DFT results

Task: estimate the r2SCAN result for the (110) surface of Pd8Si2P (C2/m) (3.9 Å film).
Answer: work function 4.54 eV

Task: estimate the HISS+SOC result for a (101̄1) slab of LaC₈ (P6/mmm, no. 191) (6.3 Å slab).
Answer: work function 1.72 eV